Simulation summary

Pd/Ag(100) (single adatom) | r²SCAN+rVV10 | minimum adatom–Ag distance at the TS of the lowest-barrier hop 2.56 Å | adatom height at the transition state of the easiest hop, relative to the clean surface's outermost atom 1.89 Å | Bader charge at the transition state of the lowest-barrier hop -0.17 e | absolute Hirshfeld spin moment of the adatom at the saddle point of the easiest hop 0.00 μB